First-principles data

indium interstitial in amorphous Zn2SiO4, q = +1, average of the lowest-energy sites of the cells | DFT-r2SCAN (remark: this method missed its lab check; a learned potential made the glass) | NN distance around In 2.19 Å
Ir (Fm-3m), In on Ir's site at the 1/2⟨110⟩ edge dislocation, Burgers vector 1/2⟨110⟩, line along ⟨112⟩, glide plane (111), one defect per 9.4 Å of line | DFT-PBEsol | shortest interatomic distance to In at the core 2.67 Å | net charge of In at the dislocation core from Löwdin population analysis -0.72 e | distance of the lowest-energy site from the dislocation core centre 3.4 Å | excess Voronoi cell volume at its preferred segregation site in the solute-free core 8.3 %